formula  space group  method  volume [Å³/atom]
Fe₂CoPd  Fm3̄m, No. 225  DFT-r2SCAN  12.8